PET-OMAD-S (machine-learned potential) run on Li4HgN2 in R-3m finished: energy of formation = -0.34 eV/atom
DFT-LDA run on yttrium sesquiselenide in No. 12 finished: energy of formation = -1.93 eV/atom
DFT-LDA run on Ir2CuNiAl4 in C222 finished: energy of formation = -0.72 eV/atom
RPA@PBEsol run on Al1 Cr1 H6 in No. 148 (remark: doubtful: it includes the strain energy of another functional's geometry) finished: energy of formation = 0.14 eV/atom